Relaxed structures from a DFT study of these cases:
- an O vacancy with added H near the interface of amorphous HfO2 on amorphous SiO2 (model 2)
- an O vacancy near the interface of amorphous HfO2 on amorphous SiO2 (model 2)

They can include metastable forms and reference structures, such as a clean host or a free molecule. Learned potentials proposed many of the starting structures, and made any amorphous part.

A periodic cell (HHf40O149Si35, charge +3), relaxed in r2SCAN:
225
Lattice="11 0 0 0 11 0 0 0 24.807" pbc="T T T"
O 3.152 1.698 0.033
Hf 7.724 1.758 0.279
O 7.287 8.134 0.456
O 4.958 9.448 0.463
O 2.417 9.903 0.456
Hf 1.424 0.77 0.66
O 0.792 7.569 0.709
O 8.75 3.326 1.013
Hf 6.729 4.561 1.019
O 5.393 6.186 1.154
Hf 8.779 9.282 1.167
O 4.647 3.837 1.457
Hf 10.566 4.174 1.451
Hf 4.568 1.859 1.621
Hf 3.441 5.525 1.625
O 8.283 0.158 1.682
O 0.31 2.21 1.665
Hf 5.421 8.07 1.802
O 6.592 2.144 2.025
O 3.392 7.737 1.951
Hf 1.571 8.704 2.075
O 1.602 4.48 2.164
O 0.652 10.661 2.212
O 9.969 8.505 2.482
O 2.769 1.269 2.611
O 7.492 5.197 2.667
O 5.128 0.293 2.908
O 6.768 9.204 2.906
O 10.347 5.519 2.968
Hf 7.101 0.334 3.312
Hf 0.683 1.343 3.544
O 3.271 5.667 3.676
O 1.222 7.353 3.793
O 5.455 7.095 3.943
Hf 1.292 5.138 4.011
Hf 10.099 7.281 4.003
O 2.364 9.636 4.006
Hf 3.656 0.188 4.281
O 0.007 3.148 4.383
Hf 7.216 5.455 4.54
O 7.544 1.721 4.721
O 10.216 0.699 4.83
O 8.247 7.248 4.8
O 7.884 10.095 4.934
O 5.532 4.324 4.961
Hf 6.482 8.548 4.98
O 1.992 1.235 5.086
O 4.455 1.855 5.122
O 10.703 8.84 5.329
O 4.941 9.928 5.296
Hf 4.3 5.893 5.397
O 8.132 4.017 5.478
O 10.953 5.921 5.478
O 2.458 4.434 5.606
Hf 1.698 8.693 5.592
Hf 9.458 2.528 5.668
Hf 6.194 2.626 5.966
O 6.29 6.512 6.182
O 3.04 7.318 6.205
Hf 9.442 10.31 6.159
Hf 2.896 2.66 6.252
O 2.735 10.143 6.834
O 6.364 8.812 7.026
O 5.998 0.853 7.087
O 8.824 0.999 7.15
O 4.521 3.104 7.298
O 10.093 3.631 7.276
Hf 0.013 5.501 7.353
Hf 4.906 10.136 7.486
O 8.954 8.753 7.592
O 0.126 10.268 7.605
O 4.401 5.643 7.738
O 1.779 2.053 7.84
O 7.163 3.147 7.811
Hf 7.45 7.207 7.756
O 0.908 7.449 7.787
O 9.22 6.127 7.983
O 1.832 4.951 8.166
Hf 2.952 6.813 8.313
Hf 1.833 0.049 8.435
Hf 7.261 1.165 8.683
O 3.906 8.58 8.808
Hf 10.574 8.684 8.756
Hf 5.293 4.079 8.88
Hf 8.725 4.18 8.943
O 3.71 0.441 9.002
O 6.991 5.349 8.976
O 6.263 10.395 9.053
Hf 1.487 3.453 9.435
O 10.701 4.61 9.507
O 7.025 7.831 9.546
O 8.922 2.253 9.741
O 5.845 2.241 9.755
O 0.623 1.51 10.042
O 1.522 9.542 9.962
O 3.432 3.361 10.052
O 9.99 10.025 10.289
O 2.777 6.71 10.395
O 10.658 7.468 10.454
O 5.073 5.229 10.576
O 7.706 0.224 10.821
H 1.318 1.341 10.752
Hf 4.349 1.304 10.803
Hf 3.378 8.65 10.83
Hf 6.418 9.327 10.767
O 8.695 5.184 10.943
Hf 9.781 0.855 10.97
Hf 6.768 6.275 11.02
O 4.577 10.278 11.155
O 1.361 4.42 11.278
Hf 10.617 5.632 11.319
O 5.164 7.825 11.314
Hf 3.344 4.972 11.691
O 2.541 1.445 11.785
O 7.793 7.987 11.86
Hf 0.144 9.007 11.852
O 0.287 0.289 12.327
Si 7.144 0.624 12.345
O 5.754 1.346 12.292
O 2.097 9.049 12.625
O 8.563 1.436 12.73
O 0.216 7.101 12.826
O 4.556 3.957 12.929
O 6.438 5.792 12.882
O 7.029 10.082 12.904
Si 1.554 1.102 13.028
O 9.617 9.404 13.038
Si 8.125 8.834 13.195
O 2.527 5.918 13.273
O 7.252 3.481 13.523
Si 5.93 4.466 13.625
O 0.968 2.429 13.719
O 0.035 4.855 13.664
Si 1.081 6.172 13.894
O 2.307 0.19 14.111
Si 8.18 2.347 14.115
Si 2.341 9.578 14.196
Si 0.066 3.464 14.565
O 7.804 8.131 14.574
O 9.577 2.837 14.705
O 3.755 9.008 14.661
O 7.269 1.168 14.765
O 5.797 4.684 15.221
O 1.116 9.174 15.17
O 1.12 6.653 15.429
O 8.215 5.805 15.722
O 5.973 10.028 15.651
Si 6.198 0.596 15.878
O 4.74 1.319 15.87
Si 8.412 7.42 15.902
O 0.687 3.894 15.967
O 9.93 7.9 15.99
Si 4.707 9.054 15.971
Si 0.52 7.999 16.145
Si 6.995 4.872 16.294
O 5.219 7.57 16.295
O 7.571 3.421 16.747
O 2.639 2.535 16.864
Si 4.085 1.953 17.241
O 7.605 7.868 17.234
O 3.872 9.591 17.233
O 6.881 0.948 17.297
Si 1.373 3.402 17.358
O 6.369 5.583 17.593
Si 6.16 7.175 17.566
O 0.857 8.219 17.703
Si 6.78 2.485 17.835
O 5.222 2.962 17.818
O 0.171 2.649 18.162
O 3.876 0.885 18.427
O 1.96 4.537 18.366
Si 3.606 10.325 18.656
O 5.482 7.615 18.915
Si 0.823 9.1 19.095
O 2.094 10.069 19.075
O 10.559 10.112 19.193
O 7.44 2.506 19.276
O 9.612 4.401 19.507
Si 10.607 3.103 19.627
O 4.552 9.818 19.858
Si 2.093 4.463 20
O 8.178 0.009 20.097
Si 5.181 8.401 20.274
Si 8.179 1.591 20.383
O 9.762 1.96 20.371
O 0.83 8.196 20.437
O 9.033 8.551 20.44
Si 9.482 10.084 20.4
O 0.916 3.461 20.514
O 3.532 3.911 20.484
O 7.844 6.292 20.482
O 1.863 5.902 20.644
Si 9.071 5.264 20.778
O 6.544 8.614 21.088
O 4.226 7.473 21.175
Si 7.897 7.751 21.208
O 10.304 6.151 21.269
Si 0.747 6.843 21.323
O 5.959 4.161 21.617
O 7.419 1.958 21.76
Si 4.372 4.003 21.86
O 10.09 10.466 21.853
O 8.564 4.287 21.972
Si 7.224 3.467 22.341
O 4.195 2.538 22.611
O 3.922 5.35 22.671
Si 4.309 6.945 22.701
O 8.244 7.624 22.795
O 1.023 7.024 22.906
O 3.881 10.785 23.214
O 5.796 7.017 23.318
Si 10.059 10.858 23.407
O 3.481 8.094 23.537
Si 4.241 1.312 23.645
O 0.436 0.595 23.828
O 8.835 0.844 23.794
O 6.937 3.307 23.942
Si 7.264 7.098 23.961
Si 3.697 9.518 24.274
Si 1.043 6.403 24.407
O 9.845 9.581 24.413
O 5.553 1.257 24.649
O 7.724 5.715 24.596
O 10.954 5.21 24.673
O 2.497 5.784 24.764

A periodic cell (HHf40O149Si35, charge +1), relaxed in r2SCAN:
225
Lattice="11 0 0 0 11 0 0 0 24.807" pbc="T T T"
O 3.116 1.688 0.02
O 2.477 5.81 0.037
Hf 7.706 1.785 0.29
O 7.232 8.071 0.494
O 4.917 9.406 0.458
O 2.396 9.889 0.456
Hf 1.393 0.747 0.655
O 0.774 7.636 0.683
O 8.699 3.343 1.036
Hf 6.617 4.526 1.085
O 5.309 6.179 1.223
Hf 8.624 9.31 1.268
O 4.524 3.852 1.511
Hf 10.512 4.199 1.477
Hf 4.493 1.873 1.636
O 0.282 2.224 1.601
O 8.242 0.253 1.709
Hf 3.343 5.553 1.754
Hf 5.377 8.072 1.839
O 6.518 2.246 2.015
O 3.345 7.732 2.029
Hf 1.497 8.707 2.139
O 1.524 4.51 2.209
O 0.621 10.687 2.216
O 9.97 8.585 2.432
O 2.714 1.267 2.601
O 7.37 5.21 2.695
O 6.795 9.291 2.842
O 5.077 0.354 2.946
O 10.213 5.559 2.949
Hf 7.048 0.44 3.327
Hf 0.616 1.393 3.502
O 1.147 7.281 3.626
O 3.18 5.519 3.897
O 5.352 7.293 3.934
Hf 10.076 7.374 3.988
Hf 1.113 5.185 4.053
O 10.823 3.195 4.23
O 2.246 9.701 4.151
Hf 3.568 0.252 4.335
Hf 7.222 5.564 4.561
O 7.499 1.841 4.719
O 8.185 7.393 4.651
O 10.176 0.763 4.803
O 7.876 10.218 4.924
O 5.515 4.52 5.047
Hf 6.468 8.696 5.001
O 1.903 1.394 5.054
O 4.364 1.988 5.081
O 10.685 8.936 5.236
O 4.92 10.031 5.276
Hf 4.339 6.18 5.423
O 8.141 4.143 5.451
O 10.79 6.06 5.469
Hf 9.383 2.593 5.621
O 1.759 4.433 5.881
Hf 1.624 8.965 5.911
Hf 6.089 2.734 5.957
O 6.319 6.764 6.125
Hf 9.462 10.37 6.145
O 3.031 7.532 6.207
Hf 2.774 2.778 6.273
O 2.769 10.415 6.849
O 5.963 0.947 7.044
O 6.364 9.006 7.051
O 8.875 1.069 7.163
O 10.033 3.726 7.219
O 4.454 3.229 7.255
Hf 0.214 5.392 7.264
O 8.952 8.865 7.502
O 0.311 10.043 7.489
Hf 4.817 10.257 7.532
O 4.389 5.757 7.583
O 7.139 3.292 7.748
O 0.995 7.43 7.711
O 1.828 2.116 7.847
Hf 7.467 7.421 7.767
O 9.416 6.353 8.004
O 1.893 4.985 8.38
Hf 2.966 6.857 8.358
Hf 1.702 0.127 8.646
Hf 7.256 1.214 8.635
Hf 10.501 8.423 8.715
Hf 5.312 4.178 8.813
Hf 8.717 4.46 8.813
O 6.976 5.608 8.767
O 3.947 8.633 8.771
O 3.612 0.515 9.052
O 6.014 10.64 9.155
O 10.7 4.489 9.54
O 7.181 8.136 9.537
Hf 1.499 3.353 9.575
O 0.426 1.476 9.744
O 5.885 2.387 9.684
O 8.682 2.542 9.872
O 3.533 3.459 9.995
O 1.699 9.514 10.021
O 8.095 0.103 10.221
O 10.236 9.838 10.193
O 2.924 6.749 10.413
O 10.76 7.306 10.413
O 5.173 5.364 10.478
H 8.029 2.675 10.582
O 8.64 5.388 10.711
Hf 9.916 0.728 10.843
Hf 4.438 1.362 10.755
Hf 3.515 8.707 10.844
Hf 6.56 9.67 10.849
Hf 6.824 6.503 10.943
O 1.458 4.442 11.313
O 5.351 8 11.274
O 4.565 10.361 11.268
Hf 10.613 5.407 11.416
Hf 3.475 4.994 11.615
O 2.652 1.645 11.699
Hf 0.312 8.867 11.734
O 7.912 8.092 11.849
O 6.087 1.198 11.974
O 0.442 0.243 12.188
O 8.775 1.455 12.551
O 2.202 8.936 12.626
O 4.762 3.903 12.734
O 6.558 5.86 12.791
O 0.373 6.985 12.755
O 7.394 10.232 12.848
Si 1.663 1.115 12.868
Si 9.05 3.19 12.894
O 7.423 3.426 12.924
Si 7.248 0.891 12.994
O 9.881 9.32 13.027
O 2.8 5.968 13.249
Si 8.352 8.887 13.165
Si 6.171 4.411 13.358
O 1.094 2.335 13.762
O 0.409 4.849 13.754
Si 1.341 6.203 13.85
O 2.479 0.176 13.905
Si 2.402 9.593 14.14
O 9.658 3.081 14.43
O 6.944 1.153 14.538
O 7.965 8.191 14.545
Si 0.234 3.438 14.557
O 3.774 8.976 14.674
O 6.171 4.401 14.977
O 1.179 9.292 15.172
O 1.344 6.772 15.369
O 8.377 5.788 15.626
O 5.987 9.935 15.676
Si 6.143 0.528 15.79
Si 8.53 7.402 15.845
O 4.648 1.151 15.932
O 0.719 3.748 16.049
O 10.053 7.859 15.998
Si 4.703 8.996 15.984
Si 0.641 8.056 16.103
Si 7.21 4.764 16.155
O 5.209 7.508 16.284
O 7.786 3.414 16.824
O 2.67 2.42 17.038
O 6.977 0.924 17.114
O 7.658 7.786 17.161
Si 4.139 1.85 17.316
O 3.861 9.518 17.257
Si 1.375 3.28 17.442
O 6.415 5.488 17.364
Si 6.219 7.069 17.475
Si 6.896 2.424 17.742
O 5.323 2.88 17.739
O 0.944 8.257 17.683
O 0.188 2.513 18.257
O 1.911 4.459 18.431
O 4.019 0.794 18.534
Si 3.647 10.243 18.69
O 5.595 7.434 18.887
Si 0.862 9.074 19.105
O 2.124 10.065 19.14
O 7.468 2.356 19.225
O 10.574 10.055 19.243
O 9.633 4.302 19.557
Si 10.61 2.994 19.701
O 4.582 9.632 19.844
Si 2.072 4.386 20.055
O 8.171 10.91 20.128
Si 5.232 8.221 20.234
Si 8.156 1.498 20.39
O 9.743 1.87 20.448
O 0.854 8.121 20.419
Si 9.484 10.002 20.44
O 3.525 3.854 20.513
O 7.87 6.201 20.503
O 9.061 8.461 20.484
O 0.912 3.374 20.597
O 1.86 5.827 20.696
Si 9.091 5.176 20.815
O 4.268 7.31 21.147
O 6.562 8.494 21.083
Si 7.92 7.653 21.243
O 10.313 6.082 21.303
Si 0.749 6.794 21.345
O 5.949 4.146 21.611
O 7.349 1.91 21.728
Si 4.368 3.963 21.886
O 10.049 10.391 21.903
O 8.562 4.204 22.003
Si 7.194 3.413 22.34
O 4.212 2.492 22.62
O 3.901 5.287 22.724
Si 4.296 6.887 22.711
O 8.23 7.527 22.835
O 1.026 7.003 22.919
O 3.863 10.759 23.215
O 5.769 6.977 23.346
Si 9.978 10.847 23.442
O 3.466 8.081 23.48
Si 4.228 1.276 23.667
O 0.394 0.511 23.84
O 8.824 0.936 23.762
O 6.874 3.271 23.93
Si 7.232 7.035 24.007
Si 3.658 9.488 24.271
Si 1.028 6.426 24.445
O 9.631 9.623 24.463
O 7.647 5.644 24.64
O 5.519 1.222 24.691
O 10.926 5.244 24.702

A periodic cell (HHf40O149Si35, charge +1), relaxed in r2SCAN:
225
Lattice="11 0 0 0 11 0 0 0 24.807" pbc="T T T"
O 3.122 1.675 0.016
Hf 7.71 1.766 0.309
O 4.949 9.387 0.435
O 2.417 9.887 0.448
O 7.248 8.055 0.476
Hf 1.404 0.729 0.67
O 0.745 7.649 0.708
O 8.705 3.339 1.047
Hf 6.653 4.525 1.075
O 5.327 6.173 1.152
Hf 8.632 9.275 1.279
O 4.559 3.838 1.444
Hf 10.528 4.194 1.473
Hf 4.516 1.857 1.626
O 0.28 2.209 1.639
Hf 3.375 5.539 1.63
O 8.238 0.217 1.716
Hf 5.398 8.046 1.826
O 6.527 2.229 2.025
O 3.368 7.75 1.966
Hf 1.54 8.691 2.148
O 1.552 4.487 2.161
O 0.645 10.656 2.231
O 9.903 8.521 2.502
O 2.735 1.251 2.589
O 7.383 5.266 2.682
O 5.092 0.295 2.899
O 6.816 9.228 2.851
O 10.247 5.49 2.992
Hf 7.055 0.377 3.339
Hf 0.654 1.378 3.528
O 1.147 7.256 3.614
O 3.25 5.657 3.676
O 5.408 7.198 3.93
Hf 1.247 5.171 4.016
Hf 10.095 7.301 4.024
O 2.271 9.646 4.155
Hf 3.599 0.195 4.302
O 10.983 3.188 4.37
Hf 7.17 5.54 4.564
O 7.549 1.783 4.699
O 10.188 0.749 4.783
O 8.227 7.309 4.813
O 7.873 10.154 4.925
O 1.968 1.325 5.047
O 5.49 4.44 5.023
Hf 6.454 8.619 5.011
O 4.446 1.901 5.062
O 10.695 8.878 5.276
O 4.946 9.994 5.26
O 8.111 4.081 5.417
Hf 4.236 6.024 5.409
O 10.944 5.967 5.503
Hf 9.421 2.579 5.637
O 2.393 4.538 5.661
Hf 6.161 2.679 5.946
Hf 1.639 8.952 5.933
Hf 9.456 10.356 6.134
Hf 2.889 2.736 6.219
O 6.255 6.681 6.171
O 3.025 7.489 6.214
O 2.792 10.401 6.853
O 6.03 0.915 7.047
O 6.346 8.959 7.05
O 8.904 1.079 7.122
O 9.998 3.784 7.243
O 4.523 3.144 7.264
Hf 0.057 5.557 7.389
O 0.299 10.095 7.48
Hf 4.848 10.259 7.517
O 4.361 5.697 7.64
O 8.917 8.911 7.554
O 7.154 3.271 7.744
O 1.809 2.173 7.784
Hf 7.451 7.379 7.77
O 0.974 7.508 7.756
O 9.376 6.437 8.098
O 1.798 5.01 8.273
Hf 2.956 6.855 8.346
Hf 1.699 0.186 8.617
Hf 7.277 1.245 8.706
Hf 5.307 4.17 8.806
Hf 10.483 8.539 8.759
O 3.928 8.629 8.771
Hf 8.712 4.239 8.865
O 7.022 5.548 8.872
O 3.601 0.546 9.05
O 6.011 10.643 9.153
Hf 1.471 3.382 9.494
O 7.071 8.127 9.518
O 10.666 4.564 9.583
O 0.495 1.516 9.749
O 5.863 2.391 9.7
O 8.806 2.444 9.724
O 3.486 3.48 9.964
O 1.649 9.548 9.997
O 10.207 9.944 10.208
O 8.043 0.102 10.311
O 2.867 6.762 10.412
O 5.101 5.389 10.458
O 10.706 7.367 10.462
Hf 9.84 0.89 10.807
Hf 4.41 1.381 10.768
Hf 3.442 8.738 10.813
Hf 6.513 9.688 10.843
O 8.582 5.322 10.933
Hf 6.678 6.578 10.923
O 4.532 10.372 11.248
O 1.463 4.467 11.294
O 5.274 8.015 11.307
Hf 10.732 5.479 11.463
H 8.22 4.668 11.576
Hf 3.464 4.988 11.617
O 2.664 1.675 11.748
O 7.873 8.105 11.817
Hf 0.263 8.984 11.756
O 6.027 1.211 12.027
O 0.389 0.335 12.198
O 8.713 1.4 12.624
O 2.168 9.025 12.613
O 4.782 3.875 12.693
O 7.521 3.582 12.81
O 6.472 5.896 12.777
O 0.433 7.057 12.769
Si 1.631 1.171 12.883
Si 9.09 3.074 12.899
O 7.295 10.191 12.895
Si 7.183 0.838 13.022
O 9.818 9.332 13.052
Si 8.296 8.869 13.159
Si 6.176 4.418 13.323
O 2.804 5.944 13.274
O 0.365 4.915 13.74
O 1.113 2.42 13.776
O 2.413 0.229 13.949
Si 1.358 6.243 13.873
Si 2.365 9.643 14.142
O 9.658 3.088 14.45
O 7.929 8.13 14.523
O 6.909 1.186 14.554
Si 0.225 3.497 14.565
O 3.738 9.017 14.664
O 6.21 4.334 14.935
O 1.137 9.306 15.16
O 1.357 6.793 15.394
O 8.38 5.758 15.624
O 5.962 9.957 15.668
Si 6.112 0.549 15.806
Si 8.515 7.375 15.831
O 4.619 1.174 15.948
O 10.035 7.845 15.978
Si 4.672 9.022 15.971
O 0.714 3.835 16.051
Si 7.205 4.74 16.14
Si 0.618 8.074 16.102
O 5.173 7.53 16.258
O 7.775 3.41 16.851
O 2.666 2.492 17.035
O 6.948 0.927 17.132
O 7.633 7.765 17.138
O 3.835 9.546 17.245
Si 4.115 1.881 17.329
O 6.36 5.483 17.299
Si 1.367 3.344 17.444
Si 6.183 7.065 17.438
O 0.916 8.285 17.676
Si 6.878 2.424 17.767
O 5.311 2.891 17.762
O 0.188 2.546 18.237
O 3.97 0.819 18.538
O 1.891 4.511 18.454
Si 3.634 10.258 18.686
O 5.571 7.421 18.858
Si 0.85 9.085 19.107
O 7.45 2.349 19.247
O 2.121 10.06 19.156
O 10.573 10.075 19.257
O 9.616 4.295 19.544
Si 10.604 2.997 19.689
O 4.596 9.641 19.814
Si 2.061 4.402 20.079
O 8.167 10.902 20.141
Si 5.229 8.221 20.206
Si 8.16 1.489 20.399
O 9.747 1.86 20.427
O 0.843 8.11 20.4
O 3.518 3.859 20.516
O 7.86 6.194 20.488
O 9.066 8.455 20.465
Si 9.483 9.999 20.453
O 0.901 3.378 20.593
Si 9.078 5.168 20.804
O 1.857 5.824 20.767
O 6.565 8.491 21.044
O 4.264 7.317 21.124
Si 7.92 7.649 21.221
O 10.302 6.072 21.283
Si 0.723 6.807 21.353
O 5.957 4.121 21.607
O 7.369 1.894 21.747
Si 4.375 3.956 21.884
O 10.044 10.375 21.92
O 8.563 4.197 21.997
Si 7.202 3.399 22.348
O 4.212 2.487 22.617
O 3.928 5.289 22.717
Si 4.306 6.892 22.689
O 8.238 7.533 22.811
O 0.942 7.076 22.925
O 3.878 10.751 23.205
O 5.785 6.992 23.307
O 3.47 8.078 23.462
Si 9.986 10.825 23.464
Si 4.233 1.268 23.662
O 8.825 0.906 23.786
O 0.396 0.508 23.856
O 6.891 3.255 23.938
Si 7.241 7.032 23.982
Si 3.679 9.479 24.264
Si 0.974 6.464 24.437
O 9.663 9.598 24.486
O 7.656 5.633 24.6
O 5.528 1.212 24.683
O 10.883 5.273 24.706
O 2.429 5.834 24.766

A periodic cell (HHf40O149Si35, charge +1), relaxed in r2SCAN:
225
Lattice="11 0 0 0 11 0 0 0 24.807" pbc="T T T"
O 3.129 1.674 0.004
Hf 7.715 1.773 0.294
O 4.956 9.399 0.441
O 2.421 9.891 0.442
O 7.245 8.061 0.475
Hf 1.412 0.735 0.67
O 0.752 7.652 0.691
O 8.716 3.338 1.037
Hf 6.662 4.52 1.085
O 5.342 6.175 1.163
Hf 8.63 9.285 1.268
O 4.561 3.84 1.433
Hf 10.534 4.199 1.456
Hf 4.524 1.861 1.61
O 0.286 2.215 1.641
Hf 3.385 5.544 1.618
O 8.241 0.229 1.709
Hf 5.405 8.053 1.829
O 6.534 2.246 2.009
O 3.373 7.755 1.951
O 1.56 4.491 2.149
Hf 1.546 8.694 2.135
O 0.657 10.661 2.233
O 9.906 8.528 2.483
O 2.747 1.26 2.579
O 7.388 5.244 2.701
O 5.109 0.308 2.89
O 6.822 9.238 2.85
O 10.253 5.489 2.977
Hf 7.068 0.39 3.339
Hf 0.659 1.386 3.529
O 1.149 7.261 3.604
O 3.26 5.67 3.66
O 5.403 7.215 3.925
Hf 1.257 5.173 4.001
Hf 10.094 7.307 4.003
O 2.288 9.639 4.147
Hf 3.612 0.192 4.284
O 0.013 3.196 4.393
Hf 7.186 5.538 4.58
O 7.553 1.802 4.701
O 10.186 0.764 4.776
O 8.23 7.315 4.798
O 7.864 10.167 4.928
O 1.982 1.303 5.042
O 5.505 4.436 5.036
Hf 6.449 8.626 5.017
O 4.459 1.893 5.065
O 10.69 8.883 5.262
O 4.942 10 5.265
O 8.138 4.096 5.449
Hf 4.242 6.02 5.395
O 10.946 5.97 5.48
O 2.425 4.529 5.626
Hf 9.441 2.594 5.666
Hf 1.637 8.943 5.918
Hf 6.171 2.673 5.965
Hf 9.456 10.368 6.125
Hf 2.902 2.729 6.2
O 6.251 6.692 6.158
O 3.019 7.473 6.207
O 2.778 10.356 6.882
O 6.037 0.904 7.061
O 8.91 1.091 7.12
O 6.315 8.954 7.068
O 4.518 3.135 7.271
O 10.024 3.789 7.287
Hf 0.04 5.576 7.361
O 8.884 8.927 7.527
O 0.284 10.091 7.474
Hf 4.833 10.261 7.539
O 4.364 5.695 7.642
O 1.8 2.154 7.756
O 7.151 3.274 7.771
Hf 7.432 7.382 7.777
O 0.967 7.518 7.751
O 9.38 6.471 8.081
O 1.791 5.003 8.207
Hf 2.952 6.853 8.327
Hf 1.678 0.138 8.65
Hf 7.272 1.252 8.721
Hf 10.444 8.532 8.726
Hf 5.328 4.178 8.797
O 7.009 5.551 8.823
O 3.935 8.595 8.807
Hf 8.72 4.28 8.942
O 3.587 0.541 9.023
O 5.976 10.663 9.199
Hf 1.478 3.363 9.388
O 7.103 8.111 9.543
O 10.732 4.593 9.615
O 0.511 1.524 9.748
O 5.835 2.386 9.702
O 8.817 2.442 9.726
O 3.434 3.542 9.961
O 1.704 9.55 10.039
O 10.25 9.968 10.161
O 8.055 0.076 10.283
O 2.848 6.683 10.397
O 10.693 7.408 10.438
O 5.174 5.345 10.495
Hf 4.431 1.297 10.745
Hf 9.828 0.892 10.792
O 8.628 5.406 10.798
Hf 3.472 8.658 10.859
Hf 6.521 9.645 10.859
Hf 6.8 6.502 10.961
O 5.306 7.962 11.321
O 4.521 10.314 11.262
O 1.393 4.253 11.44
Hf 10.512 5.533 11.421
Hf 3.517 4.977 11.601
Hf 0.272 9 11.736
O 2.714 1.629 11.751
O 7.906 8.096 11.843
O 6.02 1.177 12.014
O 0.401 0.334 12.174
H 1.319 3.635 12.202
O 8.721 1.422 12.574
O 2.16 9.015 12.651
O 4.751 3.93 12.763
O 6.545 5.87 12.818
O 0.353 7.072 12.751
Si 1.642 1.15 12.858
Si 9.013 3.144 12.868
O 7.314 10.206 12.875
Si 7.199 0.868 13.009
O 7.405 3.431 12.972
O 9.834 9.384 13.036
O 2.732 5.948 13.203
Si 8.321 8.898 13.167
Si 6.169 4.422 13.391
O 1.124 2.522 13.605
O 0.308 4.937 13.761
Si 1.3 6.264 13.834
O 2.356 0.248 13.992
Si 2.343 9.651 14.174
O 9.655 3.049 14.411
Si 0.196 3.496 14.537
O 7.959 8.171 14.537
O 6.922 1.148 14.555
O 3.724 9.046 14.699
O 6.134 4.413 15.009
O 1.122 9.325 15.198
O 1.35 6.811 15.359
O 8.356 5.779 15.641
O 5.97 9.935 15.694
Si 6.126 0.528 15.809
Si 8.51 7.394 15.847
O 4.629 1.15 15.951
O 0.734 3.758 16.015
O 10.036 7.835 16.012
Si 4.672 9.015 15.998
Si 0.617 8.069 16.114
Si 7.183 4.769 16.18
O 5.169 7.516 16.273
O 7.767 3.421 16.845
O 2.661 2.437 17.045
O 6.959 0.927 17.132
O 7.627 7.797 17.148
Si 4.126 1.86 17.331
O 3.853 9.529 17.287
Si 1.368 3.305 17.431
O 6.388 5.505 17.381
Si 6.187 7.087 17.466
O 5.309 2.89 17.75
O 0.932 8.268 17.688
Si 6.879 2.426 17.76
O 0.17 2.541 18.228
O 1.896 4.487 18.423
O 4.006 0.812 18.555
Si 3.633 10.261 18.715
O 5.571 7.478 18.872
Si 0.85 9.092 19.104
O 2.104 10.092 19.143
O 7.447 2.354 19.243
O 10.561 10.069 19.242
O 9.609 4.304 19.536
Si 10.595 3.005 19.68
O 4.555 9.649 19.879
Si 2.062 4.402 20.051
O 8.165 10.909 20.142
Si 5.221 8.237 20.238
Si 8.155 1.497 20.396
O 9.742 1.87 20.426
O 0.85 8.129 20.405
Si 9.482 10.005 20.449
O 3.515 3.859 20.501
O 7.855 6.208 20.489
O 9.059 8.463 20.477
O 0.898 3.385 20.574
O 1.853 5.832 20.719
Si 9.075 5.18 20.797
O 4.272 7.298 21.136
O 6.559 8.505 21.077
Si 7.914 7.657 21.233
O 10.304 6.082 21.27
Si 0.73 6.81 21.335
O 5.952 4.126 21.598
O 7.365 1.904 21.744
Si 4.37 3.951 21.87
O 10.057 10.387 21.91
O 8.559 4.21 21.99
Si 7.199 3.41 22.341
O 4.213 2.478 22.597
O 3.915 5.275 22.714
Si 4.31 6.874 22.701
O 8.241 7.526 22.82
O 0.964 7.067 22.907
O 3.886 10.746 23.198
O 5.791 6.952 23.318
O 3.489 8.073 23.471
Si 9.993 10.833 23.455
Si 4.239 1.264 23.648
O 8.832 0.915 23.773
O 0.402 0.512 23.857
O 6.893 3.269 23.932
Si 7.248 7.021 23.993
Si 3.689 9.48 24.264
Si 0.985 6.465 24.422
O 9.66 9.605 24.475
O 7.683 5.637 24.629
O 5.535 1.215 24.668
O 10.895 5.274 24.688
O 2.44 5.838 24.756
